Computed values

Formula  Symmetry  Method  CBM effective mass [m_0]
MgInAlTe4  I-4  r2SCAN+SOC  0.45
CsNa2Sb  Fm-3m  SOGGA  0.26